Simulation summary

CuUSb2(101) (space group P4/nmm, no. 129), 3.9 Å thick film
functional: PBEsol+SOC
density of states within about 0.2 eV of the Fermi level: 1.802 states/eV per atom
largest spin moment on one atom: 2.086 μB
largest orbital moment on one atom, in size: 3.437 μB

tantalum hemicarbide(10-11) (space group P-31m, no. 162), 10.1 Å thick film
functional: HSE06 hybrid DFT
density of states within about 0.2 eV of the Fermi level: 0.301 states/eV per atom

GaNi2La2 (space group P4/mbm, no. 127)
functional: mBEEF
density of states within about 0.2 eV of the Fermi level: 0.668 states/eV per atom

ZnCuMg4, film with its surfaces parallel to the (100) planes, ~13 Å thick
functional: DFT (PBEsol)
density of states within about 0.2 eV of the Fermi level: 0.428 states/eV per atom

Mo2Ti(10-11) (space group P-3m1, no. 164), 8.9 Å thick film
functional: DFT-LDA
density of states within about 0.2 eV of the Fermi level: 1.274 states/eV per atom

Co2ZrMg (space group Fm-3m, no. 225)
functional: r2SCAN meta-GGA
density of states within about 0.2 eV of the Fermi level: 0.293 states/eV per atom
mean Fermi velocity: 3.312 10⁵ m/s

ZnAgHf, film with its surfaces parallel to the (11-20) planes, approx. thickness 9 Å, Mg instead of the outermost Ag
functional: HSE06 hybrid DFT
density of states within about 0.2 eV of the Fermi level: 0.527 states/eV per atom

Ba3LaO4 (space group C2/m), (010) surface, 7.5 Å film
functional: DFT (PBEsol)
density of states within about 0.2 eV of the Fermi level: 0.452 states/eV per atom

half-Heusler NiErSb(110), 4.4 Å thick film
functional: DFT (PBEsol)
density of states within about 0.2 eV of the Fermi level: 2.882 states/eV per atom
spin polarisation near the Fermi level: -80.86 %
largest spin moment on one atom: 2.471 μB

ZnRh5, film with its surfaces parallel to the (101) planes, around 10 Å thick, {331} surface in the parent cubic setting
functional: HSE06 hybrid DFT
density of states within about 0.2 eV of the Fermi level: 0.804 states/eV per atom

ordered InAs0.5Sb0.5 (space group C2/m, no. 12)
functional: HSE06 hybrid DFT
density of states within about 0.2 eV of the Fermi level: 0.464 states/eV per atom

Ti2Sn (space group I4/mmm), (001) surface, 9.0 Å film
functional: r²SCAN+SOC
density of states within about 0.2 eV of the Fermi level: 1.874 states/eV per atom

HfTi4MoN6 (space group C2/m), (100) surface, 13.6 Å film
functional: DFT (PBEsol)
density of states within about 0.2 eV of the Fermi level: 0.361 states/eV per atom

Hf2ZrCN2 (space group Immm), (001) surface, 9.7 Å film
functional: optPBE-vdW
density of states within about 0.2 eV of the Fermi level: 0.500 states/eV per atom

SrRuRhP2 (space group I-4m2), (100) surface, 5.9 Å film
functional: r²SCAN+SOC
density of states within about 0.2 eV of the Fermi level: 0.668 states/eV per atom

SnTi3(110) (space group Cmcm, no. 63), 5.0 Å thick film
functional: r²SCAN+D3(BJ)+SOC
density of states within about 0.2 eV of the Fermi level: 1.671 states/eV per atom

SnPd2Mn(110) (space group Fm-3m, no. 225), 8.9 Å thick film
functional: HSE06 hybrid DFT
density of states within about 0.2 eV of the Fermi level: 0.333 states/eV per atom
largest spin moment on one atom: 4.622 μB

RhMo2Ta3(010) (space group Cmmm, no. 65), 20.1 Å thick film
functional: HSE06 hybrid DFT
density of states within about 0.2 eV of the Fermi level: 0.469 states/eV per atom

Co2SrPAs(100) (space group I4mm, no. 107), 5.7 Å thick film
functional: rMS-RPBEl
density of states within about 0.2 eV of the Fermi level: 0.540 states/eV per atom
spin polarisation near the Fermi level: -43.70 %
largest spin moment on one atom: 0.853 μB

Nb2NiGe2 (space group C2/m), (001) surface, 8.2 Å film
functional: r²SCAN+rVV10
density of states within about 0.2 eV of the Fermi level: 0.486 states/eV per atom

Pd2AsTe(001) (space group P21/c, no. 14), 8.6 Å thick film
functional: HSE06 hybrid DFT
density of states within about 0.2 eV of the Fermi level: 0.306 states/eV per atom

fluorite-type purple gold(311), 9.1 Å thick film
functional: PBEsol+D3
density of states within about 0.2 eV of the Fermi level: 0.459 states/eV per atom

TiNbMo (space group P3m1), (11-20) surface, 11.2 Å film
functional: optB88-vdW
density of states within about 0.2 eV of the Fermi level: 1.222 states/eV per atom

ZnPtHfMg(110) (space group F-43m, no. 216), 4.5 Å thick film
functional: DFT (PBEsol)
density of states within about 0.2 eV of the Fermi level: 0.801 states/eV per atom

Sc3Pd7 (space group C2/m), (100) surface, 21.1 Å film
functional: BEEF-vdW
density of states within about 0.2 eV of the Fermi level: 0.362 states/eV per atom

MgNb2Ir3 (space group P4/mmm), (110) surface, 4.1 Å film
functional: r²SCAN+SOC
remark: doubtful
density of states within about 0.2 eV of the Fermi level: 0.702 states/eV per atom

AlNi4, film with its surfaces parallel to the (001) planes, approx. thickness 7 Å, Mo instead of the outermost Al
functional: DFT (PBEsol)
density of states within about 0.2 eV of the Fermi level: 1.093 states/eV per atom

Al2Ag2Sr(100) (space group I4/mmm, no. 139), 8.7 Å thick film
functional: r²SCAN+SOC
remark: doubtful
density of states within about 0.2 eV of the Fermi level: 0.600 states/eV per atom

CuPdMg3(100) (space group Cmcm, no. 63), 8.9 Å thick film
functional: MS-PBEl
density of states within about 0.2 eV of the Fermi level: 0.407 states/eV per atom

Pd5Rh(110) (space group P4/mmm, no. 123), 3.9 Å thick film
functional: r²SCAN+D3(BJ)-ATM
remark: doubtful
density of states within about 0.2 eV of the Fermi level: 1.932 states/eV per atom

Ti4MgN5(001) (space group Immm, no. 71), 7.5 Å thick film
functional: HISS
density of states within about 0.2 eV of the Fermi level: 0.322 states/eV per atom

Bi2CoLa4(100) (space group I4/mmm, no. 139), 9.9 Å thick film
functional: DFT (PBEsol)
density of states within about 0.2 eV of the Fermi level: 1.004 states/eV per atom